DFT results

| crystal | symmetry | case | theory | remark | γ_surf [J m-2] |
|---|---|---|---|---|---|
| Sr2NiCu3Si2 (11-20) surface | P3m1, no. 156 | 6.1 Å thick layer | HSE03 | doubtful: it includes the strain energy of another functional's geometry | 1.09 |
| CuIrS2 (001) surface | C2/m, no. 12 | 12.2 Å thick layer | DFT-PBEsol | - | 0.87 |
| CoNiAs (10-10) surface | P-62m, no. 189 | 20.8 Å thick layer | DFT-r2SCAN | - | 1.55 |
| BaTeO4 | P21/c | (001) surface, 6.8 Å film | DFT-r2SCAN | - | 0.49 |